First-principles data

Pd2YSb (space group P6_3/mmc, No. 194); SevenNet-0 (machine-learned potential); bulk modulus K: 113 GPa
NiCu6Zn (space group P4/mmm), Pt substituting for Cu (site 1 of 2), 1 in 24; r2SCAN meta-GGA; substitutional energy: -0.6 eV
MnWTa2 (space group Fm-3m, No. 225); DFT (PBEsol); Poisson's ratio (Hill): 0.316
C49 TiSi2, Ag_Si defect (12-fold site), 1 of 20 replaced; DFT (PBEsol); N(E) within ~0.4 eV of EF: 0.322 states/eV per atom